Simulation summary

According to PET-OMat-S (machine-learned potential), V2Se8I (I422, #97) (remark: without LO-TO splitting) has a maximum zone-center phonon frequency (no LO-TO splitting) of 331 cm-1.